First-principles data

Ba4In4AsP3 (Pm) was studied in HSE06 (remark: doubtful: it includes the strain energy of another functional's geometry), where its ΔH_mix relative to BaInP (Pnma) and BaInAs (Pnma) equals 1.414 meV atom⁻¹.